With r2SCAN meta-GGA, we obtain for a (10-10)-oriented surface of PtAgBi2 [P-3m1, trigonal] (11.5 Å slab) a work function of 4.14 eV.